interstitial silicon near the interface of SiO2 on Si3N4, 1.8 Å into the amorphous SiO2 from interface 1, bonded to 1 N + 2 O + 1 Si at charge +2, bonded to 2 O + 2 Si at charge 0 by HSE (remark: one site in one model; this method missed its lab check) => isotropic 29Si hyperfine parameter at the most spin-polarized atom in charge state +1 -620.8 MHz
a C vacancy near the interface of SiO2 on the polar faces of 4H-SiC (model 3), 3.8 Å into the 4H-SiC from interface 1, the Si face, (0001), of 4H-SiC against SiO2, at a site bonded to 4 Si by HSE (remark: one site in one model; this method missed its lab check) => isotropic 29Si hyperfine parameter at the most spin-polarized atom in charge state +1 -168.4 MHz
O vacancy in the vicinity of the a-SiO2/a-La2O3 interface, d = 3.3 Å from interface 1 into a-SiO2, local coordination 2 × Si by HSE (remark: one site in one model; this method missed its lab check) => isotropic 29Si hyperfine parameter at the most spin-polarized atom in charge state +1 -1107.3 MHz